Simulation summary

[ωB97X-D3(BJ)] the gas-phase protolysis Mo(N(CH3)2)4 + CH3CH(CH3)OH → Mo(CH3CH(CH3)O)(N(CH3)2)3 + HN(CH3)2: internuclear separation of the reacting Mo–N bond in the first reactant = 1.93 Å, BO_Mayer(Mo–N) of the reacting bond in reactant 1 = 0.96, Mo partial charge in the first reactant (Hirshfeld scheme) = 0.64 e, R_H–O (reacting bond in reactant 2) = 0.96 Å, MBO of the reacting H–O bond in reactant 2 = 0.98